First-principles data

Crystal & Symmetry & Case & Theory & Remark & ρ(300 K) [μΩ cm] & measured \\
\hline
tetragonal MgVRu2 & P4/mmm, no. 123 & - & PBEsol & - & 18.7 & - \\
trigonal CaIn2Ge2 & P-3m1, no. 164 & - & r2SCAN & doubtful & 61.4 & - \\
orthorhombic NbZr3C2N2 & Cmmm, no. 65 & same cell size and shape as HfZr3C2N2 & r2SCAN & - & 26.8 & - \\
orthorhombic La2InSi2 & Immm, no. 71 & - & PBEsol & - & 44.7 & - \\
TaAl4 & R-3m & - & r2SCAN & - & 12.4 & - \\
δ′-NbN & P63/mmc, no. 194 & -1.6% [0001] uniaxial strain & r2SCAN & - & 15.9 & unstrained NbN (cubic, Fm-3m): resistivity 58 μΩ cm \\
cubic BaSrTiNbO6 & F-43m, no. 216 & same cell size and shape as BaSrZrNbO6 & r2SCAN & - & 40.1 & - \\
cubic LaAu5 & F-43m, no. 216 & - & r2SCAN & - & 72.9 & - \\
monoclinic Ta4CN3 & P2/m, no. 10 & - & PBEsol & - & 20.2 & - \\
hexagonal Nb3AsP2 & P-6m2, no. 187 & - & r2SCAN & doubtful & 25.5 & - \\
trigonal Ta4VCN4 & P3m1, no. 156 & - & r2SCAN & - & 32.5 & - \\
cubic ScPt7 & Fm-3m, no. 225 & - & r2SCAN & - & 13.5 & - \\
tetragonal AuInSn & P42/mmc, no. 131 & - & r2SCAN & - & 13.5 & - \\
tetragonal Cu2SnGeP4 & I-4, no. 82 & - & PBEsol & - & 29.7 & - \\
ZrNiSn & P63mc & on the lattice of ZrPdSn & PBEsol & doubtful & 44.8 & - \\
orthorhombic NiSi & Pmmn, no. 59 & same cell size and shape as NiAl & r2SCAN & - & 14.9 & unstrained NiSi (Pnma): resistivity 20.2 μΩ cm (293 K) \\